DFT results

| Formula | Symmetry | Case | Functional | Remark | Result |
|---|---|---|---|---|---|
| ordered K0.25Na0.75Ni2CoO4 | Cmmm | - | r2SCAN+U+rVV10 | - | density 5.96 g/cm³; energy above competing phases 43 meV/atom |
| Zn3Re4Si5O6N10 | R3m | (0001)-oriented surface | DFT-PBEsol | may be polar | surface energy 1.96 J/m² |
| Zr9Ga2C6 | C2/m | - | DFT-r2SCAN | - | energy of formation -0.84 eV per atom |
| Ba3NTe | Cmcm | - | DFT-r2SCAN | the magnetic order is undecided | largest atomic moment 0.07 μB; magnetisation 0.05 T; size of the spin polarisation at Fermi level 38 % |
| Bi3NbO8 | P-1 | element: O | DFT-r2SCAN | - | energy of a vacancy of O in a face 0.30 eV |
| ScAlF6 | R-3 | - | DFT-r2SCAN | - | energy of formation -4.07 eV per atom |
| YAuO2 | R-3m | (01-12) surface | DFT-r2SCAN | - | surface energy 0.75 J/m² |
| ordered ZnSn0.5Si0.5P2 | I-4 | - | DFT-HSE06 | - | calculated least direct gap 2.15 eV |
| Mg3Si4O11 | Pmma | - | DFT-r2SCAN | - | energy of formation -2.98 eV per atom |
| NiZrTe2 | P-3m1 | (01-11)-oriented surface, nonmagnetic calculation | DFT-r2SCAN | - | surface energy 0.22 J/m² |
| Cd3SiO4F2 | P21/m | bromine dopant on an oxygen site | a hydrogen-like model (on r2SCAN's band mass) | a hydrogen-like estimate | defect's deepest level by HSE06, from the nearer band edge 0.05 eV; Br's donor level below the conduction-band bottom, by HSE06 0.05 eV |
| Gd2MgGeO6 | P21/c | - | DFT-r2SCAN | - | largest atomic moment 6.86 μB; magnetisation 0.00 T; lead of parallel spins over the best other order -2 meV per magnetic atom |